Simulation summary

Within r2SCAN+rVV10//rev-vdW-DF2, BH3* → BH2* + H* on Rh(211) (remark: the same calculation in rev-vdW-DF2 missed its lab check; the slab's lower magnetic state isn't used) is found to have an activation energy from the adsorbed reactant of 0.23 eV and a transition-state energy referenced to the vapor-phase reactant of -2.83 eV.
Within r2SCAN+rVV10//rev-vdW-DF2, CH3CO* → CH3C* + O* on Ru(10-15) (remark: the same calculation in rev-vdW-DF2 missed its lab check) is found to have an activation energy from the adsorbed reactant of 0.55 eV.
N2H4* dissociation to 2 NH2* on Mo(110) pre-covered with 8.9 Cl atoms/nm² (A = 1.12 nm²) was studied in rev-vdW-DF2 (remark: this method missed its lab check on clean surfaces' barriers; the layer rearranges into a higher form than its reference, and a lower one may exist), where its activation energy from the adsorbed reactant equals 0.73 eV, its reverse activation energy relative to the separately adsorbed products equals 2.46 eV and its change in apparent activation energy relative to the clean surface, both measured from the gas phase equals 1.72 eV.
decomposition of surface-bound Ir(cyclo-CH2CHCHCHCHCH) to adsorbed Ir and adsorbed cyclo-CH2CHCHCHCHCH on iridium (111) was studied in RPBE//rev-vdW-DF2, where its activation energy from the adsorbed reactant equals 1.55 eV.